NbPtAg4 [P2/m, monoclinic] was studied in SCAN+rVV10, where its average DOS within approximately ±0.4 eV of the Fermi level equals 0.583 states/eV per atom.